Simulation summary

compound & symmetry & method & result \\
\hline
Bi$_2$O$_2$S & Pnnm & DD-RSH-CAM with spin-orbit coupling & theoretical excess of the smallest direct bandgap over the fundamental bandgap at the DD-RSH-CAM level 0.44 eV \\
Cs2SCl5 & P4/mmm & r²SCAN+rVV10 & net magnetization 0.00 μB/atom \\